{"formula": "Sr2Cu", "sg": "Pnma, no. 62", "xc": "HSE06", "theoretical bandgap [eV]": 0.00}
{"formula": "Sr2Mn3As2O2(100) surface", "sg": "I4/mmm, no. 139", "case": "film 5.8 angstroms in thickness", "xc": "vdW-DF", "theoretical bandgap [eV]": 0.00}
{"formula": "Ca2In3", "sg": "Fdd2", "case": "(100) surface, 8.1 Å film", "xc": "HSE06", "theoretical bandgap [eV]": 0.00}
{"formula": "YAgOSe", "sg": "R-3m", "case": "(11-20) surface, 9.9 Å film", "xc": "GGA-PBEsol", "theoretical bandgap [eV]": 0.95}
{"formula": "HfTaSe2Te2", "sg": "Cm, no. 8", "xc": "rVV10", "theoretical bandgap [eV]": 0.00}
{"formula": "MgZnSi2O6(110) surface", "sg": "C2/c, no. 15", "case": "film 12.9 angstroms in thickness", "xc": "HSE12", "theoretical bandgap [eV]": 5.63}
{"formula": "Y4Ni2SiGe3", "sg": "Cm, no. 8", "xc": "r²SCAN", "theoretical bandgap [eV]": 0.00}
{"formula": "CdZnS2", "sg": "Pmc21", "case": "(110) surface, 6.8 Å film", "xc": "r²SCAN", "theoretical bandgap [eV]": 2.35}
{"formula": "Ta4Nb5", "sg": "I4/mmm, no. 139", "xc": "SOGGA", "theoretical bandgap [eV]": 0.00}
{"formula": "MgHg4STe2Se2", "sg": "Pm, no. 6", "xc": "r²SCAN", "theoretical bandgap [eV]": 0.00}
{"formula": "TiSiC2", "sg": "R3m, no. 160", "xc": "OFR2", "theoretical bandgap [eV]": 1.10}
{"formula": "Cu3Si2", "sg": "R-3m, no. 166", "xc": "vdW-DF-C09", "theoretical bandgap [eV]": 0.00}
{"formula": "beta-NaN3(11-20) surface", "case": "film 10.9 angstroms in thickness", "xc": "HSE06", "theoretical bandgap [eV]": 5.19}
{"formula": "TiNb2Ru3(11-20) surface", "sg": "P-3m1, no. 164", "case": "film 8.8 angstroms in thickness", "xc": "HSEsol", "theoretical bandgap [eV]": 0.00}
{"formula": "GaAl4As4Sb(100) surface", "sg": "I-4m2, no. 119", "case": "film 4.1 angstroms in thickness", "xc": "SCAN+rVV10", "theoretical bandgap [eV]": 1.57}
{"formula": "Hf2VN3", "sg": "P-3m1, no. 164", "xc": "HSE12+SOC", "remark": "doubtful", "theoretical bandgap [eV]": 0.00}